Computed values

At the PBEsol ΔSCF on r2SCAN+rVV10 geometries level, a C atom (in a molecule with no bond to the surface; bonded to H and 2 C; one of 4 alike) of intact adsorbed benzotriazole on (101) face of alpha-cristobalite SiO₂ with 2.4 O-bound trimethylsilyl groups and 2.4 OH groups per square nanometre (surface coverage 0.61 nm⁻²) (remark: its lab check passed, but had no case like this; one of several forms of this termination) shows a C 1s binding energy (referenced to the vacuum level of the adsorbate-free surface, calibrated to one measured line) of 289.96 eV. At the r2SCAN+rVV10 level, Pca2₁ HfO₂ with Y on 3.12% and V on 3.12% of the cation sites (fully relaxed (zero stress), one Hf₃₀YVO₆₄ SQS realization, single ferroelectric domain, Voigt axes 1 ∥ long lattice vector and 3 ∥ P counted from fluorite) shows a clamped-ion piezoelectric coefficient e33 of 0.62 C m⁻², an e33^int of -2.26 C m⁻² and a frozen-ion elastic constant C33 of 452 GPa. According to RPBE//rev-vdW-DF2, the reaction Ir(EtCp)(CO)2* → Ir(EtCp)(CO)* + CO* on Ir(111) precovered with 5.6 CO per nm² (in-plane cell area 1.61 nm²) (remark: it binds differently on the clean surface) has a change in apparent activation energy relative to the clean surface, both measured from the gas phase of 2.07 eV. At the HSE06 on r2SCAN geometries level, an O atom (neighbours Ga at 1.83 Å (which has 4 O), Ga at 1.85 Å (4 O), Zn at 1.97 Å (4 O); 3.06 Å from the defect) at an O vacancy (charge +2; the missing O was bonded to 3 Ga; nearest metals Ga at 2.7 Å, Ga at 2.7 Å, Ga at 3.3 Å, Zn at 3.3 Å and Ga at 3.3 Å) in amorphous Ga-Zn-O with Ga:Zn = 2:1 (remark: such values missed their lab check; a learned potential made the glass) shows a NQCC C_Q for ¹⁷O of 5.93 MHz and a η_Q of 0.63. According to HSE06 hybrid DFT, arsenic vacancy near the Al₂O₃/In₀.₅Ga₀.₅As(110) interface (9.1 Å deep in In₀.₅Ga₀.₅As, measured from interface 2 (lower (110) face of In₀.₅Ga₀.₅As against Al₂O₃), 2 Ga + 2 In neighbours) (remark: one site in one model; this method missed its lab check) has an isotropic HFCC (115In) of the atom with the largest spin population, charge state +2 of 470.2 MHz. At the r2SCAN meta-GGA level, a Ga atom (bonded to 4 O; 3.55 Å from the defect) at an O vacancy with one H 3.9 Å away (charge -1; as H on metal; the missing O was bonded to 3 Ga; the metals nearest to the vacant site are Ga at 1.3 Å, Ga at 1.5 Å, Zn at 1.8 Å, Zn at 3.2 Å and Zn at 3.3 Å) in amorphous Ga-Zn-O with Ga:Zn = 1:1 (remark: not checked against measurements; a learned potential made the glass; metals trap two of the electrons; without the cell's charged background, about 0.2 eV higher per unit of positive charge; with the core hole its sign may differ) shows an initial-state chemical shift of the Ga 1s binding energy from its mean in the defect-free film of -0.21 eV and a Ga 1s binding energy shift in the initial-state approximation, relative to the same atom without the defect of -0.37 eV. According to r2SCAN+rVV10 on rescaled rev-vdW-DF2 geometries, Nb in place of one Si atom 2.8 Å below the Si/Ti-terminated C54-TiSi2(131) surface (axes a < b < c) (remark: the same calculation in rev-vdW-DF2 missed its lab check on pure metals) has a formation energy of substitutional Nb on the Si site (referenced to the elemental solids) of 1.10 eV and a seg. energy (ref. like site at depth 4.6 Å, negative favors this site) of -0.37 eV. At the RPBE ΔSCF on r2SCAN+rVV10 geometries level, a C atom (bonded to H, 2 C and In; one of 3 alike) of intact adsorbed InCp on bare Cu(111) (coverage 1.14 per nm²) (remark: not checked against measurements; a charge-transfer final state, so the main line may lie higher) shows a core-level C 1s binding-energy shift (relative to C bonded to H, 2 C and In in gaseous InCp, after adding the adsorbate-free surface's work function) of -0.65 eV. According to G0W0@ωB97X-D3(BJ)//ωB97X-D3(BJ), gaseous HfI3 (name: hafnium triiodide) (remark: not checked against measurements) has an ionisation energy of occupied level 1, counted from the highest, degenerate levels grouped of 7.6 eV, an ionisation energy of occupied level 2, counted from the highest, degenerate levels grouped of 9.9 eV, an ionisation energy of occupied level 3, counted from the highest, degenerate levels grouped of 10.5 eV, an ionisation energy of occupied level 4, counted from the highest, degenerate levels grouped of 11.2 eV, an ionisation energy of occupied level 5, counted from the highest, degenerate levels grouped of 12.3 eV and an ionisation energy of occupied level 6, counted from the highest, degenerate levels grouped of 21.0 eV. According to PBEsol on HSE06 geometries, Cu on Zn's site next to N on O's site in wurtzite ZnO [P63mc] (charge +3, spin 1/2, about Cs symmetry, nucleus: O with 4 Zn at 1.91 to 2.10 Å, 4.01 Å from the atom with the most spin) (remark: may be spin-contaminated) has an isotropic ¹⁷O HFCC of 2.29 MHz, an anisotropic part b of the ¹⁷O hyperfine interaction (A∥ = a_iso + 2b) of 0.53 MHz, an oxygen-17 quadrupole coupling constant (QCC) of -0.98 MHz and a spin density integrated over the atom's Voronoi cell of -0.004 electrons. At the DFT (PBEsol) level, a vacant lanthanum site neighboring interstitial carbon in Al₂La [Fd3̄m] (remark: not checked against measurements; a host atom left its site as it relaxed) shows a ΔE_f relative to the most stable C site (Al-rich limit set by E_f = 0 for a native defect) of 0.01 eV, a ΔE_f relative to the most stable C site (La-rich limit set by E_f = 0 for a native defect) of 2.40 eV and a defect formation energy relative to the lowest-energy C site, with chemical potentials halfway between their extremes of 1.20 eV. At the PBEsol on HSE06 geometries level, a zirconium substitutional on hafnium neighboring a lanthanum substitutional on hafnium in monoclinic hafnium(IV) oxide [P2₁/c] (charge 0, spin 1/2, about C1 symmetry, nucleus: O with 1 O at 2.09 Å and 4 Hf at 2.19 to 2.46 Å, 2.09 Å from the atom with the most spin) shows an isotropic ¹⁷O HFCC of -53.4 MHz, an anisotropic part b of the ¹⁷O hyperfine interaction (A∥ = a_iso + 2b) of -61.4 MHz, an oxygen-17 quadrupole coupling constant (QCC) of -5.63 MHz and a spin density integrated over the atom's Voronoi cell of 0.390 electrons. At the PBEsol ΔSCF on r2SCAN+rVV10 geometries level, a surface Mo atom (bonded to O and 10 Mo, and to Cl of the adsorbate; 1.1 Å below the adsorbate-free surface's top heavy atom; one of 4 alike) beside reacted WCl5 (split into Cl4W (on Mo and O) and Cl (on Mo)) on Mo(110) surface with a 1/2 ML (2×1) oxygen overlayer in threefold sites (surface coverage 0.89 nm⁻²) (remark: its lab check passed, but had no case like this; other products may be lower) shows a BE(Mo 3d5/2) relative to the Fermi edge with single-line experimental calibration of 228.04 eV and a Mo 3d5/2 relative binding energy (substrate line set to zero) of 0.15 eV. At the r2SCAN ΔSCF on r2SCAN+rVV10 geometries level, a C atom (in C5H7O2; bonded to 3 H and C; one of 2 alike) of reacted acetylacetone (enol) (split into C5H7O2 (on Al) and H (on O)) on bare α-Al2O3(1-102) (coverage 0.82 per nm²) (remark: not checked against measurements; other products may be lower) shows a C 1s BE shift relative to the free Hacac molecule (C bonded to 3 H and C), 2-atom average of -0.62 eV, an initial-state part of the C 1s shift (relative to C bonded to 3 H and C in gaseous Hacac, a mean over 2 such atoms) of 0.27 eV and a final-state (screening) part of the C 1s shift (relative to C bonded to 3 H and C in gaseous Hacac, a mean over 2 such atoms) of -0.89 eV. According to CCSD(T) with measured sublimation enthalpies and rev-vdW-DF2's formation energy of the solid, the reaction WF6(g) + 7/4 Si2H6(g) → WSi2(s) + 3/2 SiF4(g) + 21/4 H2(g) has a 298 K reaction enthalpy of -8.29 eV. According to DD-RSH-CAM, a cobalt substitutional on germanium in hexagonal germanium(IV) oxide (remark: this method missed its lab check on levels) has a zero-phonon line (ZPL) for electron capture at q = 0 of 4.88 eV, a Franck-Condon shift d_FC for capture of an electron by a center of charge 0 of 1.11 eV, an average phonon energy ⟨ħω⟩ for electron trapping at a defect of charge 0 of 107 meV, a lower bound on the HR factor for electron capture at charge 0 of 10.4, a classical electron capture barrier for charge state 0 of 3.20 eV and an emission peak energy for radiative electron capture in charge state 0 of 3.77 eV.